Be migration by the interstitial mechanism in Zr (P63/mmc) was studied in DFT (r2SCAN) (remark: not checked against measurements), where its highest saddle-point energy along the Be diffusion path relative to bulk Be equals 2.10 eV.

Within PBEsol on r2SCAN geometries, interstitial Fe diffusion in Ti (No. 194) (remark: not checked against measurements) is found to have a highest saddle-point energy along the Fe diffusion path relative to bulk Fe of 1.10 eV.